{"compound": "monoclinic Ga2O3", "system": "As substituting for Ga (As(Ga)), 6-fold O-coordinated Ga site, mean distance 2.00 Å, total magnetic moment 1 μB for q = +1 and 0 μB for q = 0, metastable configuration for q = +1", "method": "r2SCAN meta-GGA", "remark": "one charge is never the lowest (negative U); the host also self-traps holes; such energies were too low in their lab check", "vertical emission energy for radiative capture of a hole by the defect in charge state 0 [eV]": 0.72, "vertical valence-band-to-defect transition energy, initial charge +1 [eV]": 2.91}
{"compound": "corundum (Al2O3)", "system": "O monovacancy adjacent to an O monovacancy (V(O)–V(O)), N↑ − N↓ equivalent to 1 μB at q = +1 and 0 μB at q = 0", "method": "HSE06 hybrid DFT", "remark": "such energies were too low in their lab check", "vertical emission energy for radiative capture of an electron by the defect in charge state +1 [eV]": 2.64, "vertical optical transition energy for electron ionization at q = 0 [eV]": 4.99, "vertical emission energy for radiative capture of a hole by the defect in charge state 0 [eV]": 3.13, "vertical valence-band-to-defect transition energy, initial charge +1 [eV]": 5.48}
{"compound": "anatase TiO2", "space_group": "I41/amd", "system": "Bi on Ti's site, net spin 1 μB at charge 0 and 0 μB at charge -1", "method": "r2SCAN meta-GGA", "remark": "one charge is never the lowest (negative U); the host also self-traps holes; such energies were too low in their lab check", "vertical emission energy for radiative capture of a hole by the defect in charge state -1 [eV]": 0.92, "vertical valence-band-to-defect transition energy, initial charge 0 [eV]": 2.47}
{"compound": "HfZrO4", "space_group": "Pc", "system": "S substituting for O (S(O)), O site, 2 Hf + 2 Zr neighbours at a mean 2.19 Å, net moment 0 μB at charge +4 and 1 μB at charge +3, metastable form at charge +3", "method": "DD-r²SCAN", "remark": "it has rearranged away from the named sites; one charge is never the lowest (negative U); an unsure charge correction; the host also self-traps holes; such values missed their lab check", "vertical emission energy for radiative capture of a hole by the defect in charge state +3 [eV]": 0.31, "vertical valence-band-to-defect transition energy, initial charge +4 [eV]": 5.37}
{"compound": "InGaZnO4", "space_group": "P2/m", "system": "Si on Ga's site next to a vacancy of In, with its cations ordered, on the In site with 6 O neighbours at a mean 2.19 Å, net spin 1 μB at charge -1 and 0 μB at charge -2", "method": "HISS", "remark": "such values missed their lab check", "vertical emission energy for radiative capture of an electron by the defect in charge state -1 [eV]": 0.82, "vertical optical transition energy for electron ionization at q = -2 [eV]": 3.51, "vertical emission energy for radiative capture of a hole by the defect in charge state -2 [eV]": 0.53, "vertical valence-band-to-defect transition energy, initial charge -1 [eV]": 3.23}
{"compound": "hexagonal La2O3", "space_group": "P-3m1", "system": "C on O's site, net spin 1 μB at charge +5 and 0 μB at charge +4, in a metastable form at charge +4", "method": "r2SCAN meta-GGA", "remark": "one charge is never the lowest (negative U); an unsure charge correction; the host also self-traps holes; such energies were too low in their lab check", "vertical emission energy for radiative capture of a hole by the defect in charge state +4 [eV]": 0.21, "vertical valence-band-to-defect transition energy, initial charge +5 [eV]": 3.10}
{"compound": "cubic BAs", "space_group": "F-43m", "system": "Sb substituting for B (Sb(B)), N↑ − N↓ equivalent to 1 μB at q = +1 and 0 μB at q = 0", "method": "DD-r²SCAN", "remark": "such values missed their lab check", "vertical emission energy for radiative capture of an electron by the defect in charge state +1 [eV]": 0.41, "vertical optical transition energy for electron ionization at q = 0 [eV]": 0.77, "vertical emission energy for radiative capture of a hole by the defect in charge state 0 [eV]": 1.11, "vertical valence-band-to-defect transition energy, initial charge +1 [eV]": 1.47}
{"compound": "InP", "system": "Re substituting for In (Re(In)), N↑ − N↓ equivalent to 2 μB at q = +2 and 1 μB at q = +1", "method": "DD-r²SCAN", "remark": "such values missed their lab check", "vertical emission energy for radiative capture of an electron by the defect in charge state +2 [eV]": 1.08, "vertical optical transition energy for electron ionization at q = +1 [eV]": 1.30, "vertical emission energy for radiative capture of a hole by the defect in charge state +1 [eV]": 0.18, "vertical valence-band-to-defect transition energy, initial charge +2 [eV]": 0.39}
{"compound": "bixbyite In2O3", "space_group": "Ia-3", "system": "Se substituting for O (Se(O)), N↑ − N↓ equivalent to 1 μB at q = +1 and 0 μB at q = 0", "method": "DD-r²SCAN", "remark": "one charge is never the lowest (negative U); the host also self-traps holes; such values missed their lab check", "vertical emission energy for radiative capture of a hole by the defect in charge state 0 [eV]": 0.84, "vertical valence-band-to-defect transition energy, initial charge +1 [eV]": 3.16}
{"compound": "wurtzite GaN", "space_group": "P63mc", "system": "Fe on Ga's site next to interstitial F, net spin 4 μB at charge 0 and 5 μB at charge -1", "method": "DD-r²SCAN", "remark": "the same atoms are lower as another defect; such values missed their lab check", "vertical emission energy for radiative capture of an electron by the defect in charge state 0 [eV]": 1.97, "vertical optical transition energy for electron ionization at q = -1 [eV]": 3.20, "vertical emission energy for radiative capture of a hole by the defect in charge state -1 [eV]": 0.49, "vertical valence-band-to-defect transition energy, initial charge 0 [eV]": 1.72}
{"compound": "4H-SiC", "system": "F interstitial adjacent to a Si monovacancy (F(i)–V(Si)), at the h site of Si, total magnetic moment 0 μ_B for q = +1 and 1 μ_B for q = 0", "method": "HISS", "remark": "the same atoms are lower as another defect; the spin is unsure; such values missed their lab check", "vertical emission energy for radiative capture of an electron by the defect in charge state +1 [eV]": 2.80, "vertical valence-band-to-defect transition energy, initial charge +1 [eV]": 0.88}
{"compound": "MgO", "system": "Mg monovacancy (V(Mg)), N↑ − N↓ equivalent to 2 μB at q = 0 and 1 μB at q = -1", "method": "HSE06 hybrid DFT", "remark": "such energies were too low in their lab check", "vertical emission energy for radiative capture of an electron by the defect in charge state 0 [eV]": 4.59, "vertical valence-band-to-defect transition energy, initial charge 0 [eV]": 1.95}
{"compound": "zinc-blende CdTe", "space_group": "F-43m", "system": "interstitial Te, net spin 1 μB at charge +1 and 0 μB at charge 0", "method": "HISS", "remark": "such values missed their lab check", "vertical emission energy for radiative capture of an electron by the defect in charge state +1 [eV]": 1.09, "vertical optical transition energy for electron ionization at q = 0 [eV]": 1.72, "vertical emission energy for radiative capture of a hole by the defect in charge state 0 [eV]": 0.13, "vertical valence-band-to-defect transition energy, initial charge +1 [eV]": 0.76}
{"compound": "sinoite (Si2N2O)", "system": "Ni substituting for Si (Ni(Si)), N↑ − N↓ equivalent to 3 μB at q = -1 and 2 μB at q = -2", "method": "DD-r²SCAN", "remark": "such values missed their lab check", "vertical emission energy for radiative capture of an electron by the defect in charge state -1 [eV]": 3.13, "vertical optical transition energy for electron ionization at q = -2 [eV]": 5.05, "vertical emission energy for radiative capture of a hole by the defect in charge state -2 [eV]": 3.00, "vertical valence-band-to-defect transition energy, initial charge -1 [eV]": 4.91}
{"compound": "diamond (C)", "system": "substitutional Li (Li(C)), N↑ − N↓ equivalent to 1 μB at q = -2 and 0 μB at q = -3", "method": "DD-r²SCAN", "remark": "an unsure charge correction; such values missed their lab check", "vertical emission energy for radiative capture of an electron by the defect in charge state -2 [eV]": 0.92, "vertical optical transition energy for electron ionization at q = -3 [eV]": 1.33, "vertical emission energy for radiative capture of a hole by the defect in charge state -3 [eV]": 4.26, "vertical valence-band-to-defect transition energy, initial charge -2 [eV]": 4.66}
{"compound": "monoclinic HfO2", "system": "Sn substituting for Hf adjacent to C substituting for O (Sn(Hf)–C(O)), 4-coordinate O site, mean O–Hf bond length 2.20 Å, spin-only moments 1 μB (charge -1) and 0 μB (charge -2)", "method": "r2SCAN meta-GGA", "remark": "one charge is never the lowest (negative U); such energies were too low in their lab check", "vertical emission energy for radiative capture of an electron by the defect in charge state -1 [eV]": 1.34, "vertical optical transition energy for electron ionization at q = -2 [eV]": 3.18}